Simulation summary

orthorhombic WP2, bismuth on the tungsten site, sublattice concentration 1/12
functional: r²SCAN-L
mean density of states in a window of roughly ±0.4 eV centred on EF: 0.248 states/eV per atom

Ti2N [P-31m], (10-11)-oriented surface, d_slab = 12.9 Å
functional: DFT (r2SCAN)
workfunction: 2.95 eV

Bi7SbP6Se2 [Cm]
functional: PET-OMat-S (machine-learned potential)
cell volume per atom: 27.1 Å³ per atom

monoclinic Li2ZrO3
functional: SevenNet-l3i5 (machine-learned potential)
cell volume per atom: 10.5 Å³ per atom

TaNbPd [P4/nmm], neutral Nb-on-Ta antisite, 24-atom cell, from the pure elements
functional: hybrid DFT (HSE06)
remark: doubtful: it includes the strain energy of another functional's geometry
defect formation enthalpy ΔHf: 0.14 eV

Rb2SiH5F [I4mm]
functional: hybrid DFT (HSE06)
lattice parameter a: 5.800 angstrom
lattice parameter c: 8.352 angstrom
mass density: 2.636 g/cm3
average nearest-neighbor distance: 1.903 angstrom
shortest nearest-neighbor distance: 1.582 angstrom

WTiMo2S8 [P3m1], neutral sulfur vacancy (site 7 of 8), 36-atom simulation cell
functional: rVV10
mean density of states in a window of roughly ±0.4 eV centred on EF: 0.232 states/eV per atom

wurtz-kesterite Li2ZnSnSe4, silver on the lithium site (site 1 of 2), sublattice concentration 1/8
functional: vdW-DF
remark: doubtful: it includes the strain energy of another functional's geometry
substitution energy: 2.28 eV